Simulation summary

r2SCAN+rVV10 gives ScZrTaO6 (P4_2nm) (biaxial ε_∥ = +2.4%, (001) plane) an atomic volume of 12.5 Å³ per atom. DFT-PBEsol gives YCo2SiAs (I4mm) (on the lattice of YCo2SiP) a density of states within about 0.2 eV of the Fermi energy of 0.730 states/eV per atom, a spin polarization P close to the Fermi level of 11.50 % and a highest spin magnetic moment among all atomic sites of 0.148 μB. WC predicts that Na2MgH4 (I4/mmm) has a Hill-averaged shear modulus G_H of 23.75 GPa, an E_Hill of 57.04 GPa, an elastic stiffness constant C11 of 62.49 GPa, an elastic stiffness constant C12 of 13.17 GPa and an elastic stiffness constant C13 of 18.62 GPa. vdW-DF-cx predicts that YZrIr2Al (I-4m2) (uniaxial [001] strain of +2.4%) has an atomic volume of 19.7 Å³ per atom.